Calculated properties

crystal; space group; case; theory; near-Fermi-level density of states (DOS, window half-width ≈ 0.4 eV) [states/eV per atom]
RuCo₂NiSi₈; Cmmm; under 5 GPa; DFT (PBE); 0.317